Calculated properties

Q: What does PET-OMAD-S (machine-learned potential) give for MoP2 [C2/m] (+3% biaxial strain in the (001) plane)?
A: The V/N is 14.9 Å3/atom.

Q: What does GGA-PBEsol give for strontium zirconium selenide (SrZrSe3) [P63/mmc] (at 1 GPa)?
A: The V/N is 25.7 Å3/atom.

Q: What does SevenNet-0 (machine-learned potential) give for M-type lutetium orthotantalate?
A: The E_f is -3.32 eV atom⁻¹.

Q: What does WC give for Na2Cd3Te4 [P-43m]?
A: The V/N is 33.7 Å3/atom.

Q: What does GGA-PBEsol give for GeSi2 [C2/m] (+3% biaxial strain in the (001) plane, other dimensions held)?
A: The ⟨dNN⟩ is 2.410 Å, the shortest Ge–neighbor distance in the first coordination shell is 2.441 Å and the first-shell Ge bond distance (max.) is 2.525 Å.

Task: estimate the SevenNet-0 (machine-learned potential) result for CrFeZnGa [P4mm].
Answer: E_f 0.00 eV atom⁻¹

Q: What does GGA-PBE give for TiSiC2 [P63mc]?
A: The V/N is 11.8 Å3/atom.

Q: What does PET-OMat-S (machine-learned potential) give for PtZnSn8 [C222]?
A: The E_f is -0.12 eV atom⁻¹.

Task: estimate the PET-MAD-S 1.6 (machine-learned potential) result for TiNbGe2Si2 [F222].
Answer: lowest zone-centre optic mode frequency (negative when imaginary) 125.1 cm^-1

Q: What does WC give for NbSiC2 [P3m1] (+2% biaxial strain in the (0001) plane)?
A: The electronic density of states near the Fermi level (within about 0.2 eV) is 0.315 states/eV per atom.

Task: estimate the GGA-PBE result for Fe2Co3Pt3 [P-4m2] (+1.6% biaxial strain in the (001) plane, other dimensions held).
Answer: magnetic moment per atom 1.55 Bohr magnetons per atom

Task: estimate the GFN1-xTB (tight binding) result for ordered Ga0.8Al0.2N [I-4m2] (-0.75% biaxial strain in the (100) plane).
Answer: energy relative to the unstrained structure 0.898 meV per atom and average of the two in-plane principal stresses (tension taken as positive) -1.521 GPa

Q: What does GGA-PBE give for ordered W0.75Mo0.25O3 [Pmm2] (-1.6% biaxial strain in the (001) plane)?
A: The energy relative to the unstrained structure is 9.273 meV per atom and the average of the two in-plane principal stresses (tension taken as positive) is -6.133 GPa.

Task: estimate the GGA-PBE result for In2GaAlO6 [R3] (+0.75% uniaxial strain along [0001]).
Answer: conduction-band effective mass 0.21 m0

Task: estimate the PBE+SOC result for TaSiC2 [P63mc].
Answer: electronic density of states near the Fermi level (within about 0.2 eV) 0.343 states/eV per atom

Q: What does PBE+U give for Cs2Rb2Co2O5 [C2/c]?
A: The unit-cell edge length a is 7.269 Å, the lattice parameter b is 18.14 Å, the c is 7.495 Å and the lattice angle β of the conventional cell is 105.4 deg.